Calculated properties

Task: estimate the transition-state theory on HSE06-D3(BJ)//r2SCAN+rVV10 result for the reaction N-H* + AlHMe2 → N-AlHMe* + CH4 (AlHMe2 = hydridodimethylaluminium) on amorphous Si3N4 with 4.3 NH2 and 4.3 NH per nm² (1.16 nm² cell, gas at 10 Pa) (remark: r2SCAN+rVV10 missed its lab check on sticking probabilities; a higher saddle may lie on the way; its edge-sharing tetrahedra may be unusually reactive; one patch of a glass that a learned potential made; the slab has a lower form; with estimated vibrations).
Answer: log10 of the rate constant from the adsorbed state in s⁻¹ at 250 °C 1.9

Task: estimate the transition-state theory on rev-vdW-DF2//r2SCAN+rVV10 result for the reaction Ru(EtCp)2 → Ru(EtCp)* + EtCp* (Ru(EtCp)2 = bis(ethylcyclopentadienyl)ruthenium) at a full inhibitor layer of bis(dimethylamino)dimethylsilane (bound by SiMe2(NMe2)2 → SiC4H12N* + C2H6N*; 1.3 per nm²) on clean tungsten (110) surface (surface cell area 1.48 nm², p = 10 Pa) (remark: not checked against measurements; from a constrained structure, not a true saddle; the inhibitors move aside, over an unknown barrier; with estimated vibrations).
Answer: log10 of the rate constant from the adsorbed state in s⁻¹ at 250 °C -10.8

Q: What does transition-state theory on optB88-vdW//r2SCAN+rVV10 give for the reaction [C4H7O2]* + MoO2Cl2 → Cl* + [C4H7O2]MoO2Cl at a full inhibitor layer of butanoic acid (bound by nPrCOOH + OH* → C4H7O2* + H2O; 3.4 per nm²), less one molecule per cell, on amorphous SiO2 with 4.1 OH per nm² (1.45 nm² cell, gas at 10 Pa) (remark: not checked against measurements; from a constrained structure, not a true saddle; one patch of a glass that a learned potential made; the slab has a lower form; with estimated vibrations)?
A: The log10 of the rate constant from the adsorbed state in s⁻¹ at 400 °C is 1.6.

Q: What does transition-state theory on rev-vdW-DF2//r2SCAN+rVV10 give for the reaction Hf(NMe2)4 → HfC6H18N3* + C2H6N(H)* (in which the surface's O-H bond parts, with what it took from the surface in brackets; Hf(NMe2)4 = tetrakis(dimethylamido)hafnium) on HfO₂(1̄11) (monoclinic, hydroxylated, terminal OH 2.3/nm², bridging OH 2.3/nm²) (surface cell area 1.31 nm², p = 10 Pa) (remark: this method missed its lab check on sticking probabilities; with estimated vibrations)?
A: The log10 of the rate constant from the adsorbed state in s⁻¹ at 250 °C is 3.7.